Within r2SCAN meta-GGA, GaMo<sub>3</sub>C [Pm-3m, #221] is found to have a mass per unit volume of 8.75 g/cm³, an energy relative to competing phases of 285 meV/atom, a cohesive energy (E<sub>coh</sub>) of 5.36 eV/atom and a DOS at E<sub>F</sub> of 0.63 per eV per atom.

Within r2SCAN meta-GGA, Cu<sub>2</sub>Ni [Immm, #71] is found to have a mass per unit volume of 9.32 g/cm³, an energy relative to competing phases of 44 meV/atom, a cohesive energy (E<sub>coh</sub>) of 4.10 eV/atom and a DOS at E<sub>F</sub> of 0.52 per eV per atom.

LiNa<sub>7</sub>O<sub>4</sub> [Pm, #6] was studied in r2SCAN meta-GGA, where its mass per unit volume equals 2.64 g/cm³, its energy relative to competing phases equals 73 meV/atom and its cohesive energy (E<sub>coh</sub>) equals 3.07 eV/atom.

Within r2SCAN+rVV10, Ba2ThAs2 [R-3m] is found to have a mass per unit volume of 5.62 g/cm³, an energy relative to competing phases of 52 meV/atom, a cohesive energy (E<sub>coh</sub>) of 4.67 eV/atom and a DOS at E<sub>F</sub> of 0.55 per eV per atom.

CdCrO<sub>7</sub>S [P-1, #2] was studied in r2SCAN meta-GGA, where its mass per unit volume equals 3.02 g/cm³ and its cohesive energy (E<sub>coh</sub>) equals 4.30 eV/atom.

Pt<sub>3</sub>Eu<sub>2</sub>Li [R-3m, #166] was studied in r2SCAN meta-GGA, where its mass per unit volume equals 13.09 g/cm³, its energy relative to competing phases equals -30 meV/atom, its cohesive energy (E<sub>coh</sub>) equals 4.79 eV/atom and its DOS at E<sub>F</sub> equals 0.79 per eV per atom.

Within DFT (PBE), HfTiTa2O6 [P-1] is found to have a mass per unit volume of 8.26 g/cm³, an energy relative to competing phases of 85 meV/atom, a cohesive energy (E<sub>coh</sub>) of 7.36 eV/atom and a DOS at E<sub>F</sub> of 0.27 per eV per atom.

Within r2SCAN+rVV10, AuLuRb<sub>2</sub>Br<sub>6</sub> [I4/mmm, #139] is found to have a mass per unit volume of 4.97 g/cm³, an energy relative to competing phases of 111 meV/atom and a cohesive energy (E<sub>coh</sub>) of 3.45 eV/atom.